Simulation summary

According to r2SCAN+rVV10, Na4La3CeS8 in R-3m has a CBM effective mass of 1.10 m_0.
According to r2SCAN+rVV10, Hg2In2PaI6 in No. 12 has an absolute local spin moment on Pa including SOC of 0.96 μB.
At the DFT-r2SCAN level, Ni3Se4 in No. 2 shows a shortest Ni–Se bond length of 2.35 angstrom.
At the r2SCAN+rVV10 level, C6H7BrN2O3Pb in No. 14 shows a CBM effective mass of 14.00 m_0.